r2SCAN+rVV10 gives HgZn3Se4 [Pmn21] a net magnetization of 0.00 μ_B/atom.

rev-vdW-DF2 predicts that rhombohedral LiBa2Zn [R3m] has a net magnetization of 0.00 μ_B/atom.

DFT (r2SCAN) gives monoclinic DyHfF7 [P21] (remark: 4f moments left out) a net magnetization of 0.00 μ_B/atom.

optB86b-vdW predicts that tetragonal MgIn2GeN4 [I-42m] has a net magnetization of 0.00 μ_B/atom.

hybrid DFT (HSE06) gives monoclinic Be2Ge2AsP3 [C2] a net magnetization of 0.00 μ_B/atom.

DFT (r2SCAN) gives rhombohedral Nb7Pt [R-3m] a net magnetization of 0.00 μ_B/atom.

r2SCAN+rVV10 predicts that LiScBr4 [P2/m] has a net magnetization of 0.00 μ_B/atom.

r2SCAN+rVV10 predicts that orthorhombic Ca2CuO3 [Immm] has a net magnetization of 0.00 μ_B/atom.

DFT (r2SCAN) gives rhombohedral Y3HfN4 [R-3m] a net magnetization of 0.00 μ_B/atom.

DFT (r2SCAN) predicts that orthorhombic Mo2RhB2 [Pnnm] has a net magnetization of 0.00 μ_B/atom.

DFT (r2SCAN) predicts that tetragonal CuCd2AlTe4 [I-42m] has a net magnetization of 0.00 μ_B/atom.

DFT (r2SCAN) predicts that Y3Ga3Al [Cmcm] has a net magnetization of 0.00 μ_B/atom.

DFT (r2SCAN) gives cubic Sc3Se3S [I4132] a net magnetization of 0.00 μ_B/atom.

r2SCAN+U gives trigonal LaFeTeO6 [P-31c] a net magnetization of 0.00 μ_B/atom.

DFT (r2SCAN) predicts that triclinic ReCu3Si8P12 [P1] has a net magnetization of 0.00 μ_B/atom.

r2SCAN+rVV10 gives tetragonal CdAu2SnSe4 [I-42m] a net magnetization of 0.00 μ_B/atom.

hybrid DFT (HSE06) predicts that orthorhombic Mg2HgS3 [Cmc21] has a net magnetization of 0.00 μ_B/atom.

r2SCAN+rVV10 gives trigonal CaZn4Te5 [P3m1] a net magnetization of 0.00 μ_B/atom.

r2SCANh gives rhombohedral Cs4MnF6 [R-3c] (remark: the magnetic order is undecided) a net magnetization of 0.45 μ_B/atom.

DFT-PBEsol gives orthorhombic CaTi3O [Cmcm] a net magnetization of 0.00 μ_B/atom.

DFT-PBEsol gives orthorhombic Cu2SnSeS2 [Imm2] a net magnetization of 0.00 μ_B/atom.

DFT (r2SCAN) gives rhombohedral Y3Hf5N8 [R-3m] a net magnetization of 0.00 μ_B/atom.

r2SCAN+rVV10 gives BaAg2GeS4 [I-42m] a net magnetization of 0.00 μ_B/atom.

DFT (r2SCAN) predicts that pyrochlore Lu2Hf2O7 [Fd-3m] has a net magnetization of 0.00 μ_B/atom.